Simulation summary

Compound; Space group; System; Theory; Remark; Eem for hole capture at q = 0 (vertical, if radiative) [eV]; Vertical hole photoionization energy of the defect in charge state +1 [eV]
monoclinic HfO2; P21/c; C on O's site next to a vacancy of O, on the O site with 4 Hf neighbours at a mean 2.20 Å and the O site with 3 Hf neighbours at a mean 2.08 Å, net spin 1 μB at charge +1 and 0 μB at charge 0; r2SCAN; "one charge is never the lowest (negative U); the host also self-traps holes; such energies were too low in their lab check"; 0.68; 2.60